[DFT (r2SCAN)] BaCu2Si2 (102) surface (I4/mmm): work function φ = 2.9 eV